{"formula": "amorphous multicomponent oxide with In, Ga and Zn cations in a mole ratio of 2:1:2", "case": "In atom (neighbours O at 2.06, 2.07, 2.09, 2.21 and 2.31 Å; nearest metal Zn at 2.92 Å; 5.73 Å from the defect) at an O vacancy holding one H (charge 0; as H on metal; the missing O was bonded to 1 In, 1 Ga and 1 Zn; nearest metals Ga at 1.8 Å, Zn at 1.9 Å, In at 2.7 Å, Zn at 3.0 Å and Zn at 3.3 Å)", "xc": "DFT-r2SCAN", "remark": "a learned potential made the glass; it may ionize in a larger cell; this form is never the stable one in HSE06", "s-projected atomic spin population (PAW sphere) [electrons]": 0.005, "p-projected spin density integrated over the atomic PAW sphere [electrons]": 0.002, "nd↑ − nd↓ in the atom's PAW sphere [electrons]": 0.002}
{"formula": "amorphous multicomponent oxide with In, Ga and Zn cations in a mole ratio of 1:3:2", "case": "Ga atom (neighbours O at 1.84, 1.90, 1.99, 2.05 and 2.32 Å; H at 1.95 Å; nearest metal Zn at 2.74 Å; 1.95 Å from the defect) at interstitial H (charge 0; as H on metal; nearest metals Zn at 1.8 Å, Ga at 1.9 Å, Ga at 2.8 Å, Ga at 2.8 Å and Zn at 3.1 Å)", "xc": "DFT-r2SCAN", "remark": "a learned potential made the glass; this form is never the stable one in HSE06", "s-projected atomic spin population (PAW sphere) [electrons]": -0.011, "p-projected spin density integrated over the atomic PAW sphere [electrons]": 0.001, "nd↑ − nd↓ in the atom's PAW sphere [electrons]": 0.019}
{"formula": "amorphous In-Ga-Zn oxide (In:Ga:Zn = 2:3:1)", "case": "In atom (neighbours O at 2.08, 2.13, 2.16, 2.22 and 2.22 Å; nearest metal Zn at 3.22 Å; 2.46 Å from the defect) at an O vacancy (charge +1; the missing O was bonded to 2 In and 1 Ga; nearest metals Ga at 1.8 Å, In at 2.5 Å, In at 2.5 Å, Zn at 2.9 Å and Ga at 3.0 Å)", "xc": "LAK on r2SCAN geometries", "remark": "a learned potential made the glass; it may ionize in a larger cell; this form is never the stable one in HSE06", "s-projected atomic spin population (PAW sphere) [electrons]": 0.011, "p-projected spin density integrated over the atomic PAW sphere [electrons]": 0.004, "nd↑ − nd↓ in the atom's PAW sphere [electrons]": 0.004}
{"formula": "amorphous InGaZnO4 of low density (5.24 g/cm³)", "case": "In atom (neighbours O at 2.07, 2.13, 2.15, 2.16 and 2.21 Å; nearest metal Ga at 3.18 Å; 4.75 Å from the defect) at an O vacancy (charge +1; the missing O was bonded to 2 Ga and 1 Zn; nearest metals Ga at 1.8 Å, Ga at 1.8 Å, Zn at 2.1 Å, Zn at 2.9 Å and Zn at 3.6 Å)", "xc": "HSE06 on r2SCAN geometries", "remark": "a learned potential made the glass; the structure isn't a minimum in HSE06; this form is never the stable one in HSE06", "s-projected atomic spin population (PAW sphere) [electrons]": 0.002, "p-projected spin density integrated over the atomic PAW sphere [electrons]": 0.001, "nd↑ − nd↓ in the atom's PAW sphere [electrons]": 0.000}
{"formula": "amorphous In-Ga-Zn oxide (In:Ga:Zn = 3:1:2)", "case": "In atom (neighbours O at 2.10, 2.11, 2.12 and 2.19 Å; nearest metal In at 2.94 Å; 2.21 Å from the defect) at an O vacancy holding one H (charge 0; as H on metal; the missing O was bonded to 3 In and 1 Ga; nearest metals In at 2.0 Å, Ga at 2.1 Å, In at 2.2 Å, In at 2.3 Å and Zn at 3.2 Å)", "xc": "DFT-r2SCAN", "remark": "a learned potential made the glass; it may ionize in a larger cell; this form is never the stable one in HSE06", "s-projected atomic spin population (PAW sphere) [electrons]": 0.062, "p-projected spin density integrated over the atomic PAW sphere [electrons]": 0.053, "nd↑ − nd↓ in the atom's PAW sphere [electrons]": 0.013}
{"formula": "amorphous Ga2O3", "case": "Ga atom (neighbours O at 1.87, 1.88, 1.89 and 2.28 Å; H at 1.69 Å; nearest metal Ga at 2.83 Å; 1.69 Å from the defect) at an O vacancy holding one H (charge 0; as H on metal; the missing O was bonded to 3 Ga; nearest metals Ga at 1.7 Å, Ga at 2.0 Å, Ga at 2.2 Å, Ga at 3.0 Å and Ga at 3.4 Å)", "xc": "LAK on r2SCAN geometries", "remark": "a learned potential made the glass; this form is never the stable one in HSE06", "s-projected atomic spin population (PAW sphere) [electrons]": 0.037, "p-projected spin density integrated over the atomic PAW sphere [electrons]": 0.038, "nd↑ − nd↓ in the atom's PAW sphere [electrons]": 0.008}
{"formula": "amorphous Ga-Zn oxide (Ga:Zn = 5:1)", "case": "Ga atom (neighbours O at 1.80, 1.85 and 1.89 Å; nearest metal Ga at 2.59 Å; 1.95 Å from the defect) with the most spin in its sphere at an O vacancy holding one H (charge 0; as H on metal; the missing O was bonded to 3 Ga; nearest metals Ga at 1.9 Å, Ga at 1.9 Å, Ga at 2.0 Å, Ga at 3.6 Å and Zn at 3.7 Å)", "xc": "HSE06 on r2SCAN geometries", "remark": "a learned potential made the glass; this form is never the stable one in HSE06", "s-projected atomic spin population (PAW sphere) [electrons]": 0.067, "p-projected spin density integrated over the atomic PAW sphere [electrons]": 0.087, "nd↑ − nd↓ in the atom's PAW sphere [electrons]": 0.015}
{"formula": "a-InGaO (In:Ga = 3:1)", "case": "In atom (neighbours O at 2.10, 2.14, 2.16, 2.20, 2.38 and 2.47 Å; nearest metal In at 3.17 Å; 4.55 Å from the defect) at an O vacancy (charge +1; the missing O was bonded to 1 In and 2 Ga; nearest metals Ga at 1.7 Å, In at 2.1 Å, Ga at 2.4 Å, Ga at 2.7 Å and Ga at 3.5 Å)", "xc": "LAK on r2SCAN geometries", "remark": "a learned potential made the glass; this form is never the stable one in HSE06", "s-projected atomic spin population (PAW sphere) [electrons]": 0.002, "p-projected spin density integrated over the atomic PAW sphere [electrons]": 0.001, "nd↑ − nd↓ in the atom's PAW sphere [electrons]": 0.001}
{"formula": "amorphous In-Ga-Zn oxide (In:Ga:Zn = 1:3:6)", "case": "Zn atom (neighbours O at 1.92, 1.96, 1.97 and 1.98 Å; nearest metal Zn at 2.97 Å; 4.26 Å from the defect) at interstitial H (charge 0; as H on metal; nearest metals Ga at 1.8 Å, Ga at 2.5 Å, Zn at 2.7 Å, Zn at 3.1 Å and Zn at 3.3 Å)", "xc": "DFT-r2SCAN", "remark": "a learned potential made the glass; this form is never the stable one in HSE06", "s-projected atomic spin population (PAW sphere) [electrons]": -0.002, "p-projected spin density integrated over the atomic PAW sphere [electrons]": 0.004, "nd↑ − nd↓ in the atom's PAW sphere [electrons]": 0.019}
{"formula": "a-GaZnO (Ga:Zn = 1:1)", "case": "Zn atom (neighbours O at 1.91, 1.96 and 1.97 Å; nearest metal Zn at 2.85 Å; 2.38 Å from the defect) at an O vacancy holding one H (charge 0; as H on metal; the missing O was bonded to 1 Ga and 3 Zn; nearest metals Ga at 1.9 Å, Zn at 2.4 Å, Zn at 2.6 Å, Ga at 2.8 Å and Zn at 2.9 Å)", "xc": "DFT-r2SCAN", "remark": "a learned potential made the glass; this form is never the stable one in HSE06", "s-projected atomic spin population (PAW sphere) [electrons]": 0.031, "p-projected spin density integrated over the atomic PAW sphere [electrons]": 0.038, "nd↑ − nd↓ in the atom's PAW sphere [electrons]": 0.010}
{"formula": "a-InGaO (In:Ga = 1:5)", "case": "In atom (neighbours O at 2.08, 2.09, 2.10, 2.22 and 2.38 Å; nearest metal Ga at 2.92 Å; 2.24 Å from the defect) at an O vacancy (charge +1; the missing O was bonded to 2 In and 2 Ga; nearest metals Ga at 2.1 Å, In at 2.2 Å, In at 2.2 Å, Ga at 2.6 Å and Ga at 3.1 Å)", "xc": "HSE06 on r2SCAN geometries", "remark": "a learned potential made the glass; this form is never the stable one in HSE06", "s-projected atomic spin population (PAW sphere) [electrons]": 0.048, "p-projected spin density integrated over the atomic PAW sphere [electrons]": 0.036, "nd↑ − nd↓ in the atom's PAW sphere [electrons]": 0.012}
{"formula": "a-InZnO (In:Zn = 2:1)", "case": "In atom (neighbours O at 2.06, 2.09, 2.15, 2.15 and 2.30 Å; nearest metal In at 3.38 Å; 4.75 Å from the defect) at an O vacancy (charge +1; the missing O was bonded to 3 In; nearest metals In at 1.5 Å, In at 1.9 Å, In at 3.4 Å, Zn at 3.5 Å and In at 3.5 Å)", "xc": "HSE06 on r2SCAN geometries", "remark": "a learned potential made the glass; it may ionize in a larger cell; this form is never the stable one in HSE06", "s-projected atomic spin population (PAW sphere) [electrons]": 0.005, "p-projected spin density integrated over the atomic PAW sphere [electrons]": 0.002, "nd↑ − nd↓ in the atom's PAW sphere [electrons]": 0.001}
{"formula": "a-InGaO (In:Ga = 2:1)", "case": "In atom (neighbours O at 2.12, 2.16, 2.20, 2.23 and 2.25 Å; nearest metal Ga at 3.04 Å; 2.1 Å from the defect) with the most spin in its sphere at an O vacancy (charge +1; the missing O was bonded to 1 In and 2 Ga; nearest metals Ga at 2.0 Å, In at 2.1 Å, Ga at 2.6 Å, Ga at 2.9 Å and In at 3.6 Å)", "xc": "LAK on r2SCAN geometries", "remark": "a learned potential made the glass; the structure isn't a minimum in HSE06; it may ionize in a larger cell; this form is never the stable one in HSE06", "s-projected atomic spin population (PAW sphere) [electrons]": 0.078, "p-projected spin density integrated over the atomic PAW sphere [electrons]": 0.048, "nd↑ − nd↓ in the atom's PAW sphere [electrons]": 0.008}
{"formula": "a-InGaO (In:Ga = 1:1)", "case": "In atom (neighbours O at 2.04, 2.05, 2.10 and 2.28 Å; nearest metal Ga at 3.07 Å; 2.33 Å from the defect) at an O vacancy holding one H (charge 0; as H on metal; the missing O was bonded to 3 In and 1 Ga; nearest metals In at 1.6 Å, Ga at 2.2 Å, In at 2.3 Å, In at 3.3 Å and Ga at 3.6 Å)", "xc": "HSE06 on r2SCAN geometries", "remark": "a learned potential made the glass; this form is never the stable one in HSE06", "s-projected atomic spin population (PAW sphere) [electrons]": 0.029, "p-projected spin density integrated over the atomic PAW sphere [electrons]": 0.035, "nd↑ − nd↓ in the atom's PAW sphere [electrons]": 0.014}
{"formula": "a-InZnO (In:Zn = 1:2)", "case": "H atom (neighbours Zn at 1.82 Å (which has 3 O), In at 1.95 Å (4 O), In at 2.17 Å (5 O); nearest O at 2.73 and 2.76 Å) at an O vacancy holding two H (charge +1; as two H on metals; the missing O was bonded to 2 In and 2 Zn; nearest metals Zn at 1.9 Å, In at 2.1 Å, In at 2.3 Å, Zn at 3.0 Å and Zn at 3.4 Å)", "xc": "HSE06 on r2SCAN geometries", "remark": "a learned potential made the glass; this form is never the stable one in HSE06", "s-projected atomic spin population (PAW sphere) [electrons]": 0.005}
{"formula": "amorphous multicomponent oxide with In, Ga and Zn cations in a mole ratio of 4:2:3", "case": "In atom (neighbours O at 2.05, 2.08, 2.11, 2.20 and 2.22 Å; H at 2.18 Å; nearest metal Ga at 3.23 Å; 2.18 Å from the defect) at interstitial H (charge 0; as H on metal; nearest metals In at 2.0 Å, In at 2.2 Å, Ga at 2.3 Å, In at 2.5 Å and In at 3.3 Å)", "xc": "DFT-r2SCAN", "remark": "a learned potential made the glass; this form is never the stable one in HSE06", "s-projected atomic spin population (PAW sphere) [electrons]": -0.006, "p-projected spin density integrated over the atomic PAW sphere [electrons]": -0.007, "nd↑ − nd↓ in the atom's PAW sphere [electrons]": 0.002}
{"formula": "amorphous multicomponent oxide with In, Ga and Zn cations in a mole ratio of 1:2:1", "case": "Zn atom (neighbours O at 1.96, 1.99, 2.04 and 2.11 Å; nearest metal Ga at 2.96 Å; 4.58 Å from the defect) at an O vacancy (charge +1; the missing O was bonded to 1 In and 2 Ga; nearest metals Ga at 1.8 Å, Ga at 2.3 Å, In at 3.3 Å, In at 3.3 Å and Ga at 3.5 Å)", "xc": "HSE06 on r2SCAN geometries", "remark": "a learned potential made the glass; this form is never the stable one in HSE06", "s-projected atomic spin population (PAW sphere) [electrons]": 0.002, "p-projected spin density integrated over the atomic PAW sphere [electrons]": 0.001, "nd↑ − nd↓ in the atom's PAW sphere [electrons]": 0.001}
{"formula": "amorphous multicomponent oxide with In, Ga and Zn cations in a mole ratio of 3:2:1", "case": "In atom (neighbours O at 2.08, 2.15, 2.21, 2.21 and 2.26 Å; nearest metal Zn at 3.33 Å; 5.16 Å from the defect) at an O vacancy (charge +1; the missing O was bonded to 2 In, 1 Ga and 1 Zn; nearest metals Ga at 2.0 Å, Zn at 2.5 Å, In at 2.7 Å, In at 3.1 Å and In at 3.6 Å)", "xc": "HSE06 on r2SCAN geometries", "remark": "a learned potential made the glass; it may ionize in a larger cell; this form is never the stable one in HSE06", "s-projected atomic spin population (PAW sphere) [electrons]": 0.011, "p-projected spin density integrated over the atomic PAW sphere [electrons]": 0.005, "nd↑ − nd↓ in the atom's PAW sphere [electrons]": 0.001}
{"formula": "a-InZnO (In:Zn = 1:1)", "case": "In atom (neighbours O at 2.03, 2.07, 2.10, 2.22 and 2.35 Å; H at 2.42 Å; nearest metal Zn at 3.18 Å; 2.42 Å from the defect) at interstitial H (charge 0; as H on metal; nearest metals Zn at 1.6 Å, Zn at 1.9 Å, In at 2.4 Å, Zn at 3.1 Å and Zn at 3.2 Å)", "xc": "DFT-r2SCAN", "remark": "a learned potential made the glass; the structure isn't a minimum in HSE06; this form is never the stable one in HSE06", "s-projected atomic spin population (PAW sphere) [electrons]": -0.003, "p-projected spin density integrated over the atomic PAW sphere [electrons]": -0.003, "nd↑ − nd↓ in the atom's PAW sphere [electrons]": 0.002}
{"formula": "amorphous In-Ga-Zn oxide (In:Ga:Zn = 1:1:4)", "case": "In atom (neighbours O at 2.15, 2.16, 2.18, 2.23, 2.24 and 2.38 Å; nearest metal Ga at 3.04 Å; 5.19 Å from the defect) at an O vacancy (charge +1; the missing O was bonded to 1 In, 1 Ga and 1 Zn; nearest metals In at 1.9 Å, Zn at 2.2 Å, Ga at 2.8 Å, Zn at 3.1 Å and Zn at 3.3 Å)", "xc": "DFT-r2SCAN", "remark": "a learned potential made the glass; it may ionize in a larger cell; this form is never the stable one in HSE06", "s-projected atomic spin population (PAW sphere) [electrons]": 0.005, "p-projected spin density integrated over the atomic PAW sphere [electrons]": 0.001, "nd↑ − nd↓ in the atom's PAW sphere [electrons]": 0.000}
{"formula": "a-InZnO (In:Zn = 1:5)", "case": "Zn atom (neighbours O at 1.93, 1.93, 2.03 and 2.04 Å; nearest metal Zn at 2.82 Å; 4.08 Å from the defect) at an O vacancy holding two H (charge +1; as two H on metals; the missing O was bonded to 4 Zn; nearest metals Zn at 1.8 Å, Zn at 1.9 Å, Zn at 2.3 Å, Zn at 2.4 Å and Zn at 3.1 Å)", "xc": "LAK on r2SCAN geometries", "remark": "a learned potential made the glass; the structure isn't a minimum in HSE06; this form is never the stable one in HSE06", "s-projected atomic spin population (PAW sphere) [electrons]": -0.002, "p-projected spin density integrated over the atomic PAW sphere [electrons]": 0.003, "nd↑ − nd↓ in the atom's PAW sphere [electrons]": 0.015}
{"formula": "a-GaZnO (Ga:Zn = 1:5)", "case": "O atom (neighbours Ga at 1.88 Å (which has 3 O), Zn at 2.03 Å (4 O), Zn at 2.04 Å (4 O), Zn at 2.10 Å (4 O); 3.47 Å from the defect) at an O vacancy holding one H (charge 0; as H on metal; the missing O was bonded to 1 Ga and 3 Zn; nearest metals Ga at 1.7 Å, Zn at 2.0 Å, Zn at 2.0 Å, Zn at 2.2 Å and Zn at 3.1 Å)", "xc": "LAK on r2SCAN geometries", "remark": "a learned potential made the glass; this form is never the stable one in HSE06", "s-projected atomic spin population (PAW sphere) [electrons]": 0.005, "p-projected spin density integrated over the atomic PAW sphere [electrons]": 0.060}
{"formula": "amorphous multicomponent oxide with In, Ga and Zn cations in a mole ratio of 5:1:6", "case": "Ga atom (neighbours O at 1.80, 1.82 and 1.86 Å; nearest metal Zn at 3.03 Å; 1.72 Å from the defect) with the most spin in its sphere at an O vacancy (charge +1; the missing O was bonded to 1 In, 1 Ga and 2 Zn; nearest metals Ga at 1.7 Å, Zn at 1.8 Å, Zn at 2.0 Å, In at 2.6 Å and Zn at 3.3 Å)", "xc": "DFT-r2SCAN", "remark": "a learned potential made the glass; this form is never the stable one in HSE06", "s-projected atomic spin population (PAW sphere) [electrons]": 0.031, "p-projected spin density integrated over the atomic PAW sphere [electrons]": 0.063, "nd↑ − nd↓ in the atom's PAW sphere [electrons]": 0.013}
{"formula": "a-InZnO (In:Zn = 5:1)", "case": "O atom (neighbours Zn at 1.99 Å (which has 4 O), In at 2.15 Å (6 O), In at 2.20 Å (5 O), In at 2.31 Å (6 O); 2.74 Å from the defect) at an O vacancy holding two H (charge +1; as two H on metals; the missing O was bonded to 4 In and 1 Zn; nearest metals Zn at 1.9 Å, In at 2.4 Å, In at 2.6 Å, In at 2.8 Å and In at 2.8 Å)", "xc": "LAK on r2SCAN geometries", "remark": "a learned potential made the glass; the structure isn't a minimum in HSE06; this form is never the stable one in HSE06", "s-projected atomic spin population (PAW sphere) [electrons]": 0.002, "p-projected spin density integrated over the atomic PAW sphere [electrons]": 0.051}
{"formula": "amorphous In-Ga-Zn oxide (In:Ga:Zn = 2:1:1)", "case": "O atom (neighbours Zn at 1.90 Å (which has 3 O), In at 2.10 Å (4 O), Ga at 2.16 Å (4 O), In at 2.37 Å (6 O); 2.61 Å from the defect) at an O vacancy (charge +1; the missing O was bonded to 1 In, 1 Ga and 1 Zn; nearest metals Ga at 1.8 Å, In at 2.3 Å, Zn at 2.6 Å, Ga at 3.4 Å and Zn at 3.5 Å)", "xc": "HSE06 on r2SCAN geometries", "remark": "a learned potential made the glass; it may ionize in a larger cell; this form is never the stable one in HSE06", "s-projected atomic spin population (PAW sphere) [electrons]": 0.015, "p-projected spin density integrated over the atomic PAW sphere [electrons]": 0.080}
{"formula": "amorphous In-Ga oxide (In:Ga = 1:2)", "case": "Ga atom (neighbours O at 1.80, 1.90, 1.96 and 2.24 Å; nearest metal Ga at 2.68 Å; 1.64 Å from the defect) with the most spin in its sphere at an O vacancy (charge +1; the missing O was bonded to 3 Ga; nearest metals Ga at 1.6 Å, Ga at 1.9 Å, Ga at 2.2 Å, In at 3.2 Å and Ga at 3.7 Å)", "xc": "HSE06 on r2SCAN geometries", "remark": "a learned potential made the glass; this form is never the stable one in HSE06", "s-projected atomic spin population (PAW sphere) [electrons]": 0.081, "p-projected spin density integrated over the atomic PAW sphere [electrons]": 0.088, "nd↑ − nd↓ in the atom's PAW sphere [electrons]": 0.014}
{"formula": "amorphous In-Ga-Zn oxide (In:Ga:Zn = 1:1:2)", "case": "O atom (neighbours Ga at 1.82 Å (which has 4 O), Ga at 1.86 Å (3 O), Zn at 1.97 Å (4 O); 3.42 Å from the defect) at an O vacancy holding one H (charge 0; as H on metal; the missing O was bonded to 2 Ga and 1 Zn; nearest metals Ga at 1.9 Å, Zn at 2.5 Å, Ga at 2.7 Å, Zn at 3.1 Å and Zn at 3.2 Å)", "xc": "DFT-r2SCAN", "remark": "a learned potential made the glass; this form is never the stable one in HSE06", "s-projected atomic spin population (PAW sphere) [electrons]": 0.008, "p-projected spin density integrated over the atomic PAW sphere [electrons]": 0.061}
{"formula": "a-GaZnO (Ga:Zn = 1:2)", "case": "Zn atom (neighbours O at 1.85, 1.86 and 1.98 Å; nearest metal Zn at 2.89 Å; 4.55 Å from the defect) at an O vacancy (charge +1; the missing O was bonded to 1 Ga and 2 Zn; nearest metals Zn at 1.7 Å, Ga at 1.9 Å, Zn at 2.5 Å, Zn at 3.4 Å and Zn at 3.4 Å)", "xc": "DFT-r2SCAN", "remark": "a learned potential made the glass; this form is never the stable one in HSE06", "s-projected atomic spin population (PAW sphere) [electrons]": 0.002, "p-projected spin density integrated over the atomic PAW sphere [electrons]": 0.002, "nd↑ − nd↓ in the atom's PAW sphere [electrons]": 0.001}